Simulation summary

## Li2Fe2OSe3 in Pc, monoclinic
r²SCAN results
theoretical density: 3.96 g/cm3
decomposition energy ΔEd (compound minus competing phases): 51 meV/atom
cohesive energy (E_coh): 3.89 eV atom⁻¹

## BeSbF5 in Pnma, orthorhombic
r²SCAN+rVV10 results
theoretical density: 3.57 g/cm3
decomposition energy ΔEd (compound minus competing phases): 59 meV/atom
cohesive energy (E_coh): 4.47 eV atom⁻¹

## NaCr2Cl6 in P1
r²SCAN+U results
theoretical density: 2.79 g/cm3
decomposition energy ΔEd (compound minus competing phases): 88 meV/atom

## Mg2OsH6 (magnesium osmium hydride) in Fm-3m, cubic
PBE results
theoretical density: 5.46 g/cm3
decomposition energy ΔEd (compound minus competing phases): -100 meV/atom
cohesive energy (E_coh): 3.10 eV atom⁻¹